{"compound": "O2 adsorbed on Ir(111) precovered with 1.2 (MeCp) per nm²", "system": "1.61 nm² cell", "method": "rev-vdW-DF2", "shortest bond from adsorbate O to surface Ir [Å]": 1.98, "O-O bond length within the adsorbate [Å]": 1.43}